| Crystal | Case | Theory | Remark | Stable charge across the gap of amorphous InGa3Zn2O8 [e] |
|---|---|---|---|---|
| Sn_Ga near the a-Al2O3/a-InGa3Zn2O8 interface | 4-coordinated site (all O) in amorphous InGa3Zn2O8, 6.3 Å away from interface 1 | TASK | one site in one model; shallow levels aren't counted | 1 |